Computed values

Within RPBE at r2SCAN's lattice, a carbon self-interstitial (C_i) in 3C-SiC [F-43m] (3C, Q = 0, 4̄2m local symmetry) (remark: the ground state's spin is unsure) is found to have a C–C bond length at the defect of 1.377 Å.